Computed values

compound, space group, method, shear modulus [GPa], Young's modulus [GPa]
Ba2OTe, P4/nmm, r²SCAN, 17, 44
ZrTi3C2, P-3m1, r²SCAN, 52, 138